Simulation summary

[MACE-MPA-0 (machine-learned potential)] SnCSi2O8 in #47 (remark: without LO-TO splitting): top zone-centre optical mode = 950 cm⁻¹
[GGA-PBE] Cs2ClBr in #99 (remark: doubtful): harmonic mean of the directional hole effective masses = 1.914 m_0
[r2SCAN+D3(BJ)] antifluorite lithium telluride, pressure: 1.5 GPa: harmonic mean of the directional hole effective masses = 0.470 m_0
[MACE-MPA-0 (machine-learned potential)] chromium disulfide in #122 (remark: doubtful: it includes the strain energy of another functional's geometry): energy relative to the R-3m phase = 142.3 meV/atom
[GGA-PBE] Na12Au2CuAgO8 in #38, (001) biaxial strain, ε = -3%: electron effective mass m* = 1.08 m_0
[GGA-PBE] LuTaN2F2 in #115 (remark: doubtful): mean nearest-neighbour distance = 2.068 angstrom, average distance from the Lu site to its 4 nearest neighbors = 2.082 angstrom
[HSE06@PBE] Ta2O5 in C2/m, started as C2/m: calculated electronic band gap = 3.91 eV [experimental value: Ta2O5 (phase not stated): band gap = 4.0 eV (approximate)]
[GGA-PBEsol] Li2TaSbO6 in #146: D_calc = 6.560 g/cc, mean nearest-neighbour distance = 1.968 angstrom, cell parameter a = 5.141 angstrom, unit-cell parameter c = 13.69 angstrom, average distance from the Sb site to its 6 nearest neighbors = 1.989 angstrom
[GGA-PBEsol] HgIn2Se4 in Aem2: D_calc = 6.285 g/cc, mean nearest-neighbour distance = 2.594 angstrom, cell parameter a = 8.257 angstrom, lattice constant b = 8.266 angstrom, unit-cell parameter c = 11.55 angstrom, average distance from the Hg site to its 4 nearest neighbors = 2.661 angstrom [experimental value: HgIn2Se4 (tetragonal, I-4): density = 6.331 g/cm³ (calculated from lattice parameters)]
[LAK] Ga2AlN3 in #44: harmonic mean of the directional hole effective masses = 0.531 m_0
[HSE] MgZrS3 in P1: calculated electronic band gap = 1.28 eV
[PET-OMAD-S (machine-learned potential)] Sr10Ge3Si3 in #22: E_f = -0.51 eV/atom
[GGA-PBEsol] Ta2MoGa in Fm-3m: E_f = 0.00 eV/atom
[PET-OMAD-S (machine-learned potential)] AgBr in F-43m: E_f = -0.36 eV/atom [experimental value: AgBr (Fm-3m): formation enthalpy = -100.37 kJ/mol, or -0.52013 eV/atom (298 K)]
[GGA-PBEsol] In2GaAlP4 in Cm (remark: doubtful: it includes the strain energy of another functional's geometry): E_f = -0.34 eV/atom
[GGA-PBEsol] MoNiSi2 in P21: D_calc = 6.828 g/cc, mean nearest-neighbour distance = 2.369 angstrom, cell parameter a = 4.707 angstrom, lattice constant b = 4.615 angstrom, unit-cell parameter c = 4.720 angstrom, cell angle beta (conventional cell) = 90.04 °